r2SCAN run on amorphous ternary oxide containing gallium and zinc in a mole ratio of 5 to 1, Ga atom (bonded to 5 O; 2.77 Å from the defect) at an O vacancy (charge 0; the missing O was bonded to 3 Ga; nearest metals Ga at 1.5 Å, Ga at 1.6 Å, Ga at 2.8 Å, Ga at 3.1 Å and Ga at 3.7 Å) (remark: not checked against measurements; a learned potential made the glass; with the core hole its sign may differ) finished: ΔEB(Ga 1s, initial state) with respect to the pristine-film Ga average = 0.54 eV, initial-state gallium 1s core-electron binding energy minus that of the same atom without the defect = 0.22 eV
ωB97M-V/SMD//B3LYP-D4 run on the third transition state in the aqueous oxidation of the Ge-Si bond of Ge(OH)3-SiH3 (a cluster model of SiGe) by H2O2 with NH3, 3 further explicit waters, etchant at 1 mol/L, its parts already together, multistep oxidation; at this point: Ge-O forms, O-O breaks and 2 H transfers finished: Ge–Si(leaving group) Wiberg bond index = 0.24, net atomic charge of the germanium centre from intrinsic atomic orbitals = 1.03 e, IAO atomic charge on the departing Si atom = 0.89 e, Wiberg bond order of the Ge–O bond being formed = 0.24
r2SCAN run on H_i defect in amorphous In-Sn oxide, cation ratio In:Sn = 9:1, charge -1, with H bonded to In at 1.83 Å, In at 2.06 Å, and 2.63 Å from the nearest O (remark: a learned potential made the glass; this method's wavenumbers just missed their lab check) finished: maximum harmonic vibrational wavenumber of H = 1363 cm-1, net charge on H by Bader partitioning = -0.41 e
HSE06 run on monoclinic gallium oxide, C–C complex (C_{O}–C_{O}), charge +1, spin 1/2, on the O site with 3 Ga at a mean 1.91 Å and the O site with 3 Ga at a mean 1.91 Å, about Ci symmetry, nucleus: O with 3 Ga at 1.83 to 1.95 Å, 2.72 Å from the atom with the most spin, mean of 2 alike finished: isotropic ¹⁷O HFCC = -6.91 MHz, ¹⁷O anisotropic HFCC A_aniso (A∥ = A_iso + 2A_aniso) = -3.13 MHz, quadrupolar coupling constant χ of oxygen-17 = 5.16 MHz, quadrupole asymmetry parameter = 0.63, local spin population from Voronoi analysis = 0.018 electrons, s-orbital spin population in the atom's PAW sphere = 0.001 electrons
r2SCAN run on amorphous In-Zn oxide (In:Zn = 2:1), O atom (bonded to 3 In at 2.02 to 2.12 Å), defect-free, quenched sample 5 (remark: such values missed their lab check; a learned potential made the glass) finished: electric quadrupole coupling constant C_Q of the O-17 nucleus = 4.67 MHz, η (EFG) = 0.73
r2SCAN run on amorphous In-Ga-Zn oxide (In:Ga:Zn = 2:1:2), Ga atom (bonded to 4 O; 3.86 Å from the defect) at an O vacancy holding one H (charge +1; as H on metal; the missing O was bonded to 1 In, 1 Ga and 1 Zn; nearest metals Ga at 1.7 Å, In at 2.3 Å, Zn at 2.4 Å, In at 3.3 Å and Zn at 3.3 Å) (remark: not checked against measurements; a learned potential made the glass; without the cell's charged background, about 0.2 eV higher per unit of positive charge; with the core hole its sign may differ) finished: ΔEB(Ga 1s, initial state) with respect to the pristine-film Ga average = -0.11 eV, initial-state gallium 1s core-electron binding energy minus that of the same atom without the defect = -0.06 eV
RPBE//rev-vdW-DF2 run on the reaction CH2CHCH(CH2)O* → CH2CCH(CH2)O* + H* on Ir(100) finished: ETS − EIS, with the adsorbed reactant as initial state = 0.50 eV
HSE06 ΔSCF on r2SCAN+rVV10 geometries run on (101)-oriented α-cristobalite SiO2 with a single-silanol surface concentration of 4.9 × 10¹⁴ cm⁻², O atom (in FeHO; bonded to H and Fe; accepting an H bond from O) of the adsorbed product of the step O-Fe(C5H5)* + H2O → O-Fe(OH)* + CpH (earlier: FeCp2 binds at O-H and loses Cp as CpH), coverage 0.61 per nm² (remark: not checked against measurements; the product may have lower forms) finished: ΔBE(O 1s) vs. gas-phase H2O (reference O bonded to 2 H) = -2.86 eV
RPBE//rev-vdW-DF2 run on RhCl(CO)2* → Rh(CO)2* + Cl* elementary reaction on Si-terminated MnP-type RhSi ((011) facet, axes b < a < c) with an I precoverage of 7.6 per nm², 1.58 nm² cell (remark: any barrier to entering the layer is left out; the saddle is mainly another motion than the bond's breaking) finished: apparent activation energy relative to the gas-phase reactant = 1.16 eV
PBEsol run on ZB AlN containing 12.5% strontium and 12.5% zirconium (cation basis), stress-free, one quasi-random Al36Sr6Zr6N48 cell (remark: not checked against measurements) finished: ΔE relative to wurtzite = 70.6 meV per formula unit
PBEsol ΔSCF on r2SCAN+rVV10 geometries run on bare (0001)-oriented cobalt surface, Hf atom (bonded to 4 I, and to 3 Co of the surface) of intact adsorbed HfI4, coverage 1.19 per nm² (remark: its lab check passed, but had no case like this; its calibration, in a metal, may not carry over; about the mean of a spin-split line; less sure for a transition metal in a compound) finished: BE(Hf 4f7/2) relative to the Fermi edge with single-line experimental calibration = 15.33 eV
optB88-vdW//rev-vdW-DF2 run on reaction 3 Hf(N(CH3)2)4(g) + 9/2 N2H4(g) → Hf3N4(s) + 12 CH3NCH2(g) + 15/2 H2(g) + 5 NH3(g) (remark: this method missed its lab check, putting depositions too far uphill) finished: reaction energy from total electronic energies = 2.84 eV, Gibbs free energy of reaction at 200 °C and 1 bar partial pressure of each gas = -10.71 eV, Gibbs free energy of reaction at 300 °C and 1 bar partial pressure of each gas = -12.98 eV, Gibbs free energy of reaction at 400 °C and 1 bar partial pressure of each gas = -15.28 eV
HSE06 run on an O vacancy with added F near the interface of amorphous HfO2 on amorphous Al2O3, 1.9 Å into the amorphous HfO2 from interface 1 (remark: one site in one model) finished: total spin magnetization in charge state 0 = 1 Bohr magnetons, length of the shortest bond formed by the F atom, with Hf, charge state 0 = 2.071 Å, Q(F) from IAO analysis, charge state 0 = -0.50 e, largest Hirshfeld-projected spin on any one atom, an Hf atom, charge state 0 = 0.36 Bohr magnetons
HISS run on diamond-cubic Ge (space group Fd-3m), C on Ge's site next to C on Ge's site, net spin 0 μB at charge 0 and 1 μB at charge -1 (remark: a lower electronic state was found; the pair isn't bound at some charges; one vibration describes it poorly; such values missed their lab check) finished: Huang-Rhys parameter for charge state 0, from the relaxed geometry of charge state -1 = 14, ħΩ (charge 0, 0/-1 configuration coordinate) = 50 meV, ħΩ (charge -1, 0/-1 configuration coordinate) = 16 meV
HSE06 run on monoclinic zirconia, Tc at the Zr position (Tc_{Zr}), charge +2, spin 1/2, about C1 symmetry finished: total net spin on oxygen atoms = 0.18 electrons, total net spin on technetium atoms = 0.81 electrons, total net spin on zirconium atoms = 0.02 electrons
DD-RSH-CAM run on bixbyite scandium oxide, Co in an interstitial position (Co_{i}) (remark: a lower state may be missing; this method missed its lab check on levels) finished: emission FWHM at 300 K for hole capture in charge state +1 = 0.70 eV
rev-vdW-DF2 run on single Pt_ad on Si(111) with all top-layer Si atoms singly F-terminated (remark: the same calculation in r2SCAN+rVV10 missed its lab check on barriers; the adatom is metastable, as it's lower once it enters or rearranges the surface; it lies within the top layers, so is no ordinary adatom; the saddle lies beneath the surface; an idealized termination) finished: minimum activation energy for surface diffusion by hopping = 0.420 eV
ωB97M-V/C-PCM//B3LYP-D4 run on the aqueous cleavage of the Ge-Si bond of GeH2(SiH3)-SiH3 (a cluster model of SiGe) by OH⁻, 1 further explicit water, etchant at 1 mol/L, direct path with no adduct (remark: this method missed its lab check; with so few waters the barrier may be far off; ωB97M-V's barriers for Ge and SiGe are far above those from measured etch rates) finished: activation free energy at 25 °C (largest rise from the reactants or any earlier minimum) = 80.3 kJ mol⁻¹, base-10 logarithm of the per-bond Eyring rate in s⁻¹ at 25 °C and an etchant concentration of 1 mol L⁻¹ = -1.3
PBEsol run on HfO2 (polar orthorhombic Pca2₁) doped with Y on 6.25% of the cation sublattice and charge-balanced by vacancies on 1.56% of O sites, (111) film at -1% biaxial strain, one quasi-random Hf30Y2O63 cell, uniform polarization reversal with oxygen crossing the cation planes, through Pbcm (remark: not checked against measurements) finished: switching barrier Eb = 159.6 meV per formula unit, energy difference between the reversed and initial states at fixed dopant positions = 5.9 meV per formula unit, Ps along c (ΔP/2) = 66.5 μC/cm2
rev-vdW-DF2 run on bare (111)-oriented rhodium surface, ordered monolayer of the phosphonic acid C12H27O3P (R-PO(OH)2 → RPO3* + H2, R = dodecyl), 4.02 molecules per nm², 1 per cell (remark: this kind of calculation missed its lab check) finished: coating thickness t (highest atom of the surface before coating to highest atom of the monolayer, H ignored) = 14.0 Å
PBEsol run on bare (0001) facet of β-phase Si3N4, band of the symmetric C-H stretch of CH3 bonded to Si (one mode per cell) at the reacting site after the step SiMe3(NMe2) → SiMe3* + NMe2*, 1.5 nm² cell (remark: such values missed their lab check in r2SCAN+rVV10; the product may have lower forms) finished: harmonic wavenumber = 2954 cm-1
RPBE//rev-vdW-DF2 run on Ni(tmeda)Cl2 adsorbed on Ni/Si-terminated NiSi(111) precovered with 5.2 CH3 per nm², 1.54 nm² cell, tmeda: tetramethylethylenediamine (remark: the same calculation in rev-vdW-DF2 missed its lab check on clean surfaces; may be bound too weakly, as this method favours another spin) finished: adsorbate binding energy (negative = attractive) = 0.67 eV
PBEsol on HSE06 geometries run on anatase TiO2 (space group I41/amd), Co on Ti's site, charge +2, spin 3/2, about C1 symmetry, nucleus: Ti with 6 O at 1.86 to 2.32 Å, 3.13 Å from the atom with the most spin (remark: hardly checked against measurements for such a metal; a lower, rearranged state exists; another electronic state than HSE06's) finished: isotropic part of the ⁴⁷Ti hyperfine tensor = 0.82 MHz, dipolar hyperfine constant T for ⁴⁷Ti (A∥ = a_iso + 2T) = -0.09 MHz
RPBE//rev-vdW-DF2 run on RuOF4* + Al* → RuOF3* + AlF* on Ru(0001) (13.8 Al/nm² precoverage), 1.02 nm² cell (remark: the barrier may be too high, as the path starts above the reactants' lowest state; the barrier may be too low, as DFT didn't follow the whole path; the clean surface was searched harder than the layer) finished: transition-state energy relative to that on the clean surface, both referenced to the gas phase = -0.95 eV